At the r2SCAN+rVV10 level, monoclinic In2RuMoSe6 in P2_1/c shows a formation enthalpy of -0.58 eV/atom.
At the r²SCAN level, the (01-18) surface of rhombohedral HfN (hafnium nitride) in R-3m shows an E_surf of 2.21 J m⁻².